Calculated properties

formula & space group & case & method & remark & result \\
\hline
Cs4TeSe5 & No. 8 & - & DFT (PBE) & - & me* 0.55 m₀ \\
Lu2InAl2As & Amm2 & - & DFT (PBE) & - & a 5.821 Å; cell parameter along the b axis 4.212 Å; c 10.42 Å; mass per unit volume 7.716 g/cm^3; mean NN distance 2.870 Å; shortest interatomic distance 2.822 Å \\
Cd2ZnCl6 & No. 12 & free-standing 2D crystal, 2 monolayers & PBEsol+D3(BJ) & - & me* 0.39 m₀ \\
MgCdCu4 & I-4m2 & - & DFT (PBEsol) & - & V/N 14.0 Å³/atom \\
Ag & - & slab model of the (11-20) surface, thickness t ≈ 7 Å & DFT (PBE) & - & a 4.785 Å; cell parameter along the b axis 5.091 Å; mean NN distance 2.835 Å; separation of the outermost nuclei along the surface normal 5.647 Å \\
GeS2 & No. 137 & free-standing 2D crystal, 3 monolayers & HSE06@PBE & - & theoretical direct gap Eg,dir 2.475 eV \\
HfMoN2(11-20) slab & No. 187 & 9.0 Å thick film & SevenNet-0 (machine-learned potential) & - & γ_surf 0.47 J/m² \\
rock salt YBi(001) slab & - & 15.8 Å thick film & DFT (PBE) & - & mean NN distance 3.121 Å; height difference between the highest and lowest nuclei in the film 12.96 Å; shortest interatomic distance 3.054 Å \\
zinc-blende CdTe & F-43m & Bi substituting for Te, 1 in 16 & r2SCAN meta-GGA & - & largest local magnetic moment (spin contribution) 0.180 μB \\
B1 RbCl(001) slab & - & 9.8 Å thick film & PBE+D3(BJ) & - & ionisation energy 6.02 eV \\
Si2N2O & Cmc21 & (010) surface, 11.1 Å film & HSE06 hybrid DFT & - & theoretical direct gap Eg,dir 4.645 eV \\
NiCuAl2 & P4/mmm & (110) surface, 4.1 Å film & DFT (PBE) & - & mean NN distance 2.486 Å; height difference between the highest and lowest nuclei in the film 2.193 Å; shortest interatomic distance 2.456 Å \\
Y2SSe2 & No. 187 & neutral Se-on-S antisite defect (SeS), biaxial ε∥ = -1%, (0001) plane in the ordered lattice's basis, cell size 35 atoms & HSE06@PBE & - & theoretical widest band gap in the vicinity of the Fermi level 1.777 eV; theoretical gap between the highest occupied and lowest unoccupied levels 1.777 eV \\
Sc2AlAs3(001) slab & No. 71 & 5.7 Å thick film & DFT (PBE) & - & γ_surf 1.26 J/m² \\
CdZn3S3Se & No. 8 & - & r²SCANh+D4 & - & theoretical widest band gap in the vicinity of the Fermi level 2.660 eV; theoretical gap between the highest occupied and lowest unoccupied levels 2.660 eV \\
RhCo & R-3m & - & DFT (PBE) & - & a 2.644 Å; c 12.72 Å; mass per unit volume 10.46 g/cm^3; mean NN distance 2.613 Å; shortest interatomic distance 2.613 Å \\
SnGeSi & No. 164 & Ga substituting for Si (GaSi), 1/8 substitution & r2SCAN meta-GGA & - & density of states N(E) averaged over approximately EF ± 0.4 eV 0.122 states/eV per atom \\
AlInGa2Sb4 & No. 111 & - & PET-OMAD-S (machine-learned potential) & - & isotropic aggregate VP 3.952 km s⁻¹; transverse sound velocity vt of the polycrystalline aggregate 2.204 km s⁻¹; θD from the mean sound velocity 234.8 K \\
BaSrZrSnO6 & No. 47 & - & mBJ & doubtful & hole effective mass (harmonic mean over directions) 1.411 m₀ \\
CdZn4S4Se & No. 160 & - & DFT (PBEsol) & - & me* 0.14 m₀ \\
Co3NiSi8 & No. 139 & neutral Ni self-interstitial (Ni(i)), 24-atom supercell, elemental reference states & DFT-LDA & - & formation energy -0.01 eV \\
WRuO4 & - & slab model of the (100) surface, ~10 Å thick ({110} of the parent tetragonal lattice), outermost O replaced by S & r²SCAN+rVV10 & - & total magnetic moment per atom 0.14 μB/atom \\
Ge2Si2N4SO & No. 8 & - & DFT (PBE) & doubtful & hole effective mass (harmonic mean over directions) 1.520 m₀ \\
CoPdSi2(010) slab & No. 11 & 6.6 Å thick film & PET-OMat-S (machine-learned potential) & - & γ_surf 1.69 J/m² \\
Cd2SSe & No. 156 & neutral Se-on-S antisite defect (SeS), 36-atom host supercell & DFT (PBEsol) & - & average displacement of first-nearest-neighbor atoms away from the defect site 0.086 Å; greatest distance moved by any host atom 0.100 Å \\
Pb6S3SeTe2 & P2/m & - & DFT (PBE) & - & a 7.642 Å; cell parameter along the b axis 4.411 Å; c 10.81 Å; mass per unit volume 7.628 g/cm^3; mean NN distance 3.074 Å; conventional unit-cell parameter β 90.02 deg \\
HfSiO4 & Cmmm & neutral Si vacancy, 24-atom cell & PBE+rVV10L & - & total spin moment ms of the cell 3.976 μB; largest local magnetic moment (spin contribution) 0.465 μB \\
Pb2SnSe3 & No. 164 & neutral Pb monovacancy (VPb), 24-atom supercell, elemental reference states & PET-OMat-S (machine-learned potential) & - & formation energy 1.35 eV \\
shandite-type Rh3Pb2Se2 & - & As substituting for Pb (AsPb) (6-fold site), 1/8 substitution & DFT-LDA & doubtful: it includes the strain energy of another functional's geometry & substitution energy E_sub 0.65 eV \\
Sc2MnSe4 & No. 141 & Sb substituting for Mn (SbMn), 1/4 substitution & DFT (PBE) & doubtful: the moment doesn't fit the electron count, so bands are partly filled on this k-mesh & total spin moment ms of the cell 14.57 μB; largest local magnetic moment (spin contribution) 4.229 μB \\
RuCuAl4 & R-3m & - & DFT (PBEsol) & - & lowest optical-branch frequency at the BZ center (negative for an imaginary mode) 94.60 cm^-1 \\
SrCdF4(11-20) slab & No. 166 & 5.9 Å thick film & DFT-LDA & - & electron affinity χ 2.61 eV \\